Simulation summary

Zr4SbC2As in #187
functional: r2SCAN
phonon contribution to the basal-plane electrical resistivity at 300 K: 63.09 μΩ·cm
ρ_c (phonon-limited, 300 K): 243.8 μΩ·cm
λ_ep: 0.997
electronic mean free path at T = 300 K: 2.293 nm